Calculated properties

Calculations on spinel Al2CdSe4 with r2SCAN yield a shortest Al–Se bond length of 2.58 Å and a shortest Cd–Se bond length of 2.61 Å. Calculations on Cu2YZn5 [Immm] with r2SCAN yield a shortest Cu–Zn bond length of 2.41 Å and a shortest Y–Cu bond length of 2.98 Å.